NaSb₂ (C2/m, no. 12) / r²SCAN / average distance from the Na site to its 11 nearest neighbors: 3.722 Å